crystal & space group & system & theory & theoretical band gap [eV] \\
\hline
La4NiO8 & Cmmm & -1% uniaxial strain along [001] & HSEsol & 2.0 \\
PdCo3B2 & Fmm2 & - & PBEsol & 0.0 \\
orthorhombic Al$_{7}$Cu$_{5}$ & Amm2 & - & HSE06 & 0.0 \\
BeAg2SiS4 & C2 & C2 order & HSE06 & 2.4 \\